First-principles data

formula, symmetry, method, result
Ba3Pt2In, P21/c, DFT (r2SCAN), plasma frequency 1.60 eV; rms Fermi velocity 2.49 ×10⁵ m/s; resistivity times mean free path 51.5 ×10⁻¹⁶ Ω m²; lowest plasma frequency 1.34 eV; highest plasma frequency 1.74 eV; resistivity times mean free path along best axis 45.0 ×10⁻¹⁶ Ω m²
cubic ScTiPdPt, F-43m, DFT (r2SCAN), plasma frequency 4.93 eV; rms Fermi velocity 3.99 ×10⁵ m/s; resistivity times mean free path 8.15 ×10⁻¹⁶ Ω m²
orthorhombic Sr2SnGe, Amm2, DFT (r2SCAN), plasma frequency 2.48 eV; rms Fermi velocity 5.01 ×10⁵ m/s; resistivity times mean free path 42.4 ×10⁻¹⁶ Ω m²; lowest plasma frequency 1.63 eV; highest plasma frequency 3.05 eV; resistivity times mean free path along best axis 29.4 ×10⁻¹⁶ Ω m²
tetragonal Y4NS3, I4/mmm, DFT (r2SCAN), plasma frequency 5.17 eV; rms Fermi velocity 7.66 ×10⁵ m/s; resistivity times mean free path 14.7 ×10⁻¹⁶ Ω m²; lowest plasma frequency 3.92 eV; highest plasma frequency 5.69 eV; resistivity times mean free path along best axis 12.4 ×10⁻¹⁶ Ω m²
Ba2Ca3, Cmce, DFT (r2SCAN), plasma frequency 1.27 eV; rms Fermi velocity 2.19 ×10⁵ m/s; resistivity times mean free path 72.9 ×10⁻¹⁶ Ω m²; lowest plasma frequency 0.98 eV; highest plasma frequency 1.43 eV; resistivity times mean free path along best axis 59.5 ×10⁻¹⁶ Ω m²
orthorhombic BaSi (barium monosilicide), Cmcm, DFT (r2SCAN), plasma frequency 1.74 eV; rms Fermi velocity 3.84 ×10⁵ m/s; resistivity times mean free path 73.4 ×10⁻¹⁶ Ω m²; lowest plasma frequency 1.10 eV; highest plasma frequency 2.49 eV; resistivity times mean free path along best axis 41.3 ×10⁻¹⁶ Ω m²
tetragonal Y4ZrCo5, P4/mmm, DFT (r2SCAN), plasma frequency 2.77 eV; rms Fermi velocity 3.59 ×10⁵ m/s; resistivity times mean free path 24.8 ×10⁻¹⁶ Ω m²; lowest plasma frequency 1.91 eV; highest plasma frequency 3.12 eV; resistivity times mean free path along best axis 19.6 ×10⁻¹⁶ Ω m²
monoclinic Tl3Cr2PuSe6, C2/m, r2SCAN+rVV10, plasma frequency 0.68 eV; rms Fermi velocity 2.62 ×10⁵ m/s; resistivity times mean free path 294 ×10⁻¹⁶ Ω m²; lowest plasma frequency 0.60 eV; highest plasma frequency 0.76 eV; resistivity times mean free path along best axis 263 ×10⁻¹⁶ Ω m²
orthorhombic Y6RhS4, Cmcm, DFT (r2SCAN), plasma frequency 2.38 eV; rms Fermi velocity 3.43 ×10⁵ m/s; resistivity times mean free path 32.2 ×10⁻¹⁶ Ω m²; lowest plasma frequency 1.76 eV; highest plasma frequency 2.80 eV; resistivity times mean free path along best axis 24.9 ×10⁻¹⁶ Ω m²
orthorhombic V2Co3Ga3, Immm, DFT (r2SCAN), plasma frequency 3.03 eV; rms Fermi velocity 3.37 ×10⁵ m/s; resistivity times mean free path 19.5 ×10⁻¹⁶ Ω m²; lowest plasma frequency 1.00 eV; highest plasma frequency 4.07 eV; resistivity times mean free path along best axis 10.9 ×10⁻¹⁶ Ω m²
MgAu6Zn5, Cmmm, DFT (r2SCAN), plasma frequency 8.21 eV; rms Fermi velocity 13.4 ×10⁵ m/s; resistivity times mean free path 10.1 ×10⁻¹⁶ Ω m²; lowest plasma frequency 7.95 eV; highest plasma frequency 8.60 eV; resistivity times mean free path along best axis 9.32 ×10⁻¹⁶ Ω m²
orthorhombic IrPtGe2, Pmn21, DFT (r2SCAN), plasma frequency 3.85 eV; rms Fermi velocity 8.05 ×10⁵ m/s; resistivity times mean free path 27.2 ×10⁻¹⁶ Ω m²; lowest plasma frequency 2.67 eV; highest plasma frequency 5.24 eV; resistivity times mean free path along best axis 14.8 ×10⁻¹⁶ Ω m²